First-principles data

Compound; Case; Theory; Remark; Result
P21/c HfO₂ with 6.25% of the cations replaced by Co, charge-balanced by O vacancies at 3.12% site concentration; fully relaxed, single Hf₃₀Co₂O₆₂ SQS; HSE06; -; "mean static relative permittivity at constant strain 16.5; lowest principal low-frequency permittivity at constant strain, electronic plus ionic 14.3; ε_2^S (static, ε_1^S ≤ ε_2^S ≤ ε_3^S, principal values) 17.3; largest principal static dielectric constant at fixed strain 18.0"
monoclinic (P21/c) Hf0.5Zr0.5O2 with Yb on 12.5% of the cation sites and compensating vacancies on 3.12% of the O sites; stress-free, one quasi-random Hf14Zr14Yb4O62 cell; r2SCAN; -; "mean static relative permittivity at constant strain 17.9; lowest principal low-frequency permittivity at constant strain, electronic plus ionic 15.3; ε_2^S (static, ε_1^S ≤ ε_2^S ≤ ε_3^S, principal values) 18.4; largest principal static dielectric constant at fixed strain 20.0"
polar orthorhombic (Pca21) ZrO2 with Y on 12.5% of the cation sites, Ti on 6.25% of the cation sites and compensating vacancies on 3.12% of the O sites; stress-free, one quasi-random Zr26Y4Ti2O62 cell; r2SCAN; the polar phase is strongly distorted; "mean static relative permittivity at constant strain 27.8; static k value along the long a-axis at fixed strain 22.9; ε_22^S (static) 28.6; static dielectric constant along the polar c axis at fixed strain 31.9"
6.25 cat.% Al-doped tetragonal ZrO₂ (P42/nmc) with 1.56% compensating plus 1.56% uncompensated vacancies on the O sites; fully relaxed, single Zr₃₀Al₂O₆₂ SQS; PBEsol; the same calculation in r2SCAN+rVV10 missed its lab check; "mean static relative permittivity at constant strain 43.9; lowest principal low-frequency permittivity at constant strain, electronic plus ionic 21.3; ε_2^S (static, ε_1^S ≤ ε_2^S ≤ ε_3^S, principal values) 50.4; largest principal static dielectric constant at fixed strain 59.9"
monoclinic P21/c Hf₀.₅Zr₀.₅O₂ co-doped with Mg (3.12%) and W (3.12%) on the cation sublattice; fully relaxed, single Hf₁₅Zr₁₅MgWO₆₄ SQS; PBEsol; -; "mean static relative permittivity at constant strain 19.9; lowest principal low-frequency permittivity at constant strain, electronic plus ionic 16.3; ε_2^S (static, ε_1^S ≤ ε_2^S ≤ ε_3^S, principal values) 20.8; largest principal static dielectric constant at fixed strain 22.8"
polar orthorhombic ZrO₂ (space group 29) with cation-site Sr at 3.12% and compensating O vacancies on 1.56% of the O sublattice; (001) film, 0% epitaxial strain, one Zr₃₁SrO₆₃ SQS supercell; PBEsol; not checked against measurements; "mean static relative permittivity at constant strain 26.5; out-of-plane static dielectric constant at fixed strain 28.4; tr(ε_∞)/3 5.44; static k value along the long a-axis at fixed strain 22.8; ε_22^S (static) 28.2; static dielectric constant along the polar c axis at fixed strain 28.4"
Ti-doped tetragonal HfO₂ (P42/nmc) with 12.5% of the cation sites substituted; ε_xx = ε_yy = -2% referred to the polar phase's (001) plane, this phase's own lowest-energy orientation, one SQS realization, Hf₂₈Ti₄O₆₄; PBEsol; "the same calculation in r2SCAN+rVV10 missed its lab check; the tetragonal cell is distorted, and is tetragonal only on average"; "mean static relative permittivity at constant strain 30.4; static ε_zz at fixed strain (z along both the film normal and the fourfold axis) 20.0; lowest principal low-frequency permittivity at constant strain, electronic plus ionic 19.8; ε_2^S (static, ε_1^S ≤ ε_2^S ≤ ε_3^S, principal values) 33.7; largest principal static dielectric constant at fixed strain 37.8"
polar orthorhombic (Pca21) Hf0.5Zr0.5O2 with uncompensated vacancies on 3.12% of the O sites; stress-free, one quasi-random Hf16Zr16O62 cell; r2SCAN+rVV10; not checked against measurements; "mean static relative permittivity at constant strain 22.9; tr(ε_∞)/3 5.29; static k value along the long a-axis at fixed strain 20.4; ε_22^S (static) 24.6; static dielectric constant along the polar c axis at fixed strain 23.6"
polar orthorhombic (Pca21) Hf0.5Zr0.5O2 with Sc on 6.25% of the cation sites and Ta on 6.25% of the cation sites; stress-free, one quasi-random Hf14Zr14Sc2Ta2O64 cell; r2SCAN; -; "mean static relative permittivity at constant strain 24.1; static k value along the long a-axis at fixed strain 20.9; ε_22^S (static) 26.3; static dielectric constant along the polar c axis at fixed strain 25.0"
Si:HfO₂, tetragonal P42/nmc, 3.12% cation-site substitution with 1.56% O-site vacancies that are not charge-compensated; fully relaxed, single Hf₃₁SiO₆₃ SQS; LDA; "the same calculation in r2SCAN+rVV10 missed its lab check; the cell is held, and may deform if free; linear only in small fields; functionals disagree widely"; "mean static relative permittivity at constant strain 42.0; lowest principal low-frequency permittivity at constant strain, electronic plus ionic 21.3; ε_2^S (static, ε_1^S ≤ ε_2^S ≤ ε_3^S, principal values) 50.1; largest principal static dielectric constant at fixed strain 54.6"
polar orthorhombic ZrO₂ (S.G. 29, Pca21), 6.25% O site vacancies, uncompensated; unstrained Zr₃₂O₆₀ supercell; r2SCAN; not checked against measurements; "mean static relative permittivity at constant strain 25.8; tr(ε_∞)/3 6.00; static k value along the long a-axis at fixed strain 22.6; ε_22^S (static) 27.2; static dielectric constant along the polar c axis at fixed strain 27.4"
P21/c HfO₂ with N substituting on 9.38% of anion sites, charge-balanced by O vacancies at 4.69% site concentration; unstrained Hf₃₂O₅₅N₆ supercell; r2SCAN+rVV10; -; "mean static relative permittivity at constant strain 18.2; lowest principal low-frequency permittivity at constant strain, electronic plus ionic 16.1; ε_2^S (static, ε_1^S ≤ ε_2^S ≤ ε_3^S, principal values) 18.8; largest principal static dielectric constant at fixed strain 19.6"
monoclinic (P21/c) Hf0.5Zr0.5O2 with C on 12.5% of the cation sites; stress-free, one quasi-random Hf14Zr14C4O64 cell; HSE06; -; "mean static relative permittivity at constant strain 15.6; lowest principal low-frequency permittivity at constant strain, electronic plus ionic 14.5; ε_2^S (static, ε_1^S ≤ ε_2^S ≤ ε_3^S, principal values) 15.5; largest principal static dielectric constant at fixed strain 16.9"
BaZrO₃ in its perovskite form; 0% biaxially strained (110) film, C2/c structure, pseudo-cubic axes a ≤ b, single-domain fixed-strain response at 0 K; r2SCAN+rVV10 with PBEsol's Born charges and ε∞; "not checked against measurements; its symmetry isn't settled"; "mean zero-frequency dielectric permittivity ε(0) 49.1; static relative permittivity along the film normal 48.7; static dielectric constant ε_0 in the a direction 49.4; static dielectric constant along b 48.2; static permittivity ε_c 49.6"
polar orthorhombic Hf₀.₇₅Zr₀.₂₅O₂ (space group 29) with cation-site Sc at 6.25% and compensating O vacancies on 1.56% of the O sublattice; fully relaxed, single Hf₂₃Zr₇Sc₂O₆₃ SQS; r2SCAN+rVV10; -; "mean static relative permittivity at constant strain 21.7; static k value along the long a-axis at fixed strain 19.1; ε_22^S (static) 22.9; static dielectric constant along the polar c axis at fixed strain 22.9"
monoclinic (P21/c) ZrO2 with Ge on 6.25% of the cation sites; clamped to the polar phase's (111) plane at 0% biaxial strain, in its own lowest orientation, one quasi-random Zr30Ge2O64 cell; r2SCAN+rVV10; "not checked against measurements; the monoclinic phase is strongly distorted"; "mean static relative permittivity at constant strain 28.9; low-frequency clamped dielectric constant normal to the film, long axis at about 55° and twofold axis at about 55° to the normal, normal within its acute angle 24.6; tr(ε_∞)/3 4.85; lowest principal low-frequency permittivity at constant strain, electronic plus ionic 18.4; ε_2^S (static, ε_1^S ≤ ε_2^S ≤ ε_3^S, principal values) 26.6; largest principal static dielectric constant at fixed strain 41.6"
polar orthorhombic HfO₂ (space group 29) with cation-site Nd at 6.25% and compensating O vacancies on 1.56% of the O sublattice; (001) film, -2% epitaxial strain, one Hf₃₀Nd₂O₆₃ SQS supercell; PBEsol; not checked against measurements; "mean static relative permittivity at constant strain 21.6; out-of-plane static dielectric constant at fixed strain 23.3; tr(ε_∞)/3 5.12; static k value along the long a-axis at fixed strain 19.0; ε_22^S (static) 22.6; static dielectric constant along the polar c axis at fixed strain 23.3"
Mn-doped tetragonal (P42/nmc) HfO₂ with Mn on 9.38% of cation sites and compensating vacancies on 4.69% of O sites; fully relaxed, single Hf₂₉Mn₃O₆₁ SQS; r2SCAN+rVV10; "this method missed its lab check; the tetragonal cell is distorted, and is tetragonal only on average"; "mean static relative permittivity at constant strain 24.5; lowest principal low-frequency permittivity at constant strain, electronic plus ionic 22.9; ε_2^S (static, ε_1^S ≤ ε_2^S ≤ ε_3^S, principal values) 24.8; largest principal static dielectric constant at fixed strain 25.7"
P21/c ZrO₂ with 12.5% of the cations replaced by Ce; fully relaxed, single Zr₂₈Ce₄O₆₄ SQS; HSE06; -; "mean static relative permittivity at constant strain 20.8; lowest principal low-frequency permittivity at constant strain, electronic plus ionic 18.1; ε_2^S (static, ε_1^S ≤ ε_2^S ≤ ε_3^S, principal values) 21.3; largest principal static dielectric constant at fixed strain 23.1"
polar orthorhombic HfO₂ (space group 29) with cation-site Al at 6.25% and compensating O vacancies on 1.56% of the O sublattice; (111) film, -1% epitaxial strain, one Hf₃₀Al₂O₆₃ SQS supercell; r2SCAN+rVV10; not checked against measurements; "mean static relative permittivity at constant strain 23.0; out-of-plane static dielectric constant at fixed strain 24.3; tr(ε_∞)/3 4.64; static k value along the long a-axis at fixed strain 18.6; ε_22^S (static) 22.7; static dielectric constant along the polar c axis at fixed strain 27.7"
monoclinic (P21/c) ZrO2 with Lu on 6.25% of the cation sites and Nb on 6.25% of the cation sites; stress-free, one quasi-random Zr28Lu2Nb2O64 cell; PBEsol; -; "mean static relative permittivity at constant strain 21.3; lowest principal low-frequency permittivity at constant strain, electronic plus ionic 17.2; ε_2^S (static, ε_1^S ≤ ε_2^S ≤ ε_3^S, principal values) 22.4; largest principal static dielectric constant at fixed strain 24.4"
ZrO₂ in the monoclinic P21/c structure, Sn content 6.25% of cation sites, uncompensated oxygen-vacancy content 3.12% of oxygen sites; fully relaxed, single Zr₃₀Sn₂O₆₂ SQS; PBEsol; not checked against measurements; "mean static relative permittivity at constant strain 22.1; tr(ε_∞)/3 5.57; lowest principal low-frequency permittivity at constant strain, electronic plus ionic 18.3; ε_2^S (static, ε_1^S ≤ ε_2^S ≤ ε_3^S, principal values) 23.1; largest principal static dielectric constant at fixed strain 24.9"
monoclinic (P21/c) HfO2 with Sc on 6.25% of the cation sites and compensating vacancies on 1.56% of the O sites; clamped to the polar phase's (001) plane at -2% biaxial strain, in its own lowest orientation, one quasi-random Hf30Sc2O63 cell; LDA; not checked against measurements; "mean static relative permittivity at constant strain 16.5; static permittivity normal to the film at fixed strain, with its long axis along the film's normal and its twofold axis in the film's plane 14.4; tr(ε_∞)/3 4.99; lowest principal low-frequency permittivity at constant strain, electronic plus ionic 14.1; ε_2^S (static, ε_1^S ≤ ε_2^S ≤ ε_3^S, principal values) 17.3; largest principal static dielectric constant at fixed strain 18.2"
undoped tetragonal ZrO₂ (P42/nmc) with charge-uncompensated vacancies on 1.56% of O sites; unstrained Zr₃₂O₆₃ supercell; PBEsol; the same calculation in r2SCAN+rVV10 missed its lab check; "mean static relative permittivity at constant strain 52.2; lowest principal low-frequency permittivity at constant strain, electronic plus ionic 19.8; ε_2^S (static, ε_1^S ≤ ε_2^S ≤ ε_3^S, principal values) 67.3; largest principal static dielectric constant at fixed strain 69.4"